[r2SCAN meta-GGA] Al4IrNiSr2 (Amm2): absorption of a small sphere in water (400 to 700 nm) = 26 μm²/μm³, absorption of a small sphere in water (700 to 1350 nm) = 6.6 μm²/μm³
[r2SCAN meta-GGA] Mg6GaSn (Amm2): absorption of a small sphere in water (400 to 700 nm) = 6.1 μm²/μm³, absorption of a small sphere in water (700 to 1350 nm) = 1.7 μm²/μm³
[r2SCAN meta-GGA] Au6GeBi2 (P-3m1): absorption of a small sphere in water (400 to 700 nm) = 12 μm²/μm³, absorption of a small sphere in water (700 to 1350 nm) = 3.7 μm²/μm³
[r2SCAN meta-GGA] RhFe3 (P4/mmm): absorption of a small sphere in water (400 to 700 nm) = 11 μm²/μm³, absorption of a small sphere in water (700 to 1350 nm) = 5.1 μm²/μm³